DFT results

PBE0-D3(BJ)//ωB97X-D3(BJ) predicts that the gas-phase dissociative ionization e⁻ + CoCp(CO)(CNMe) → CoCp(CO) + CNMe⁺ + 2 e⁻ (CNMe: methyl isocyanide) (remark: not checked against measurements; the double hybrid and the other functionals disagree) has a thermochemical threshold energy at 0 K of 12.53 eV.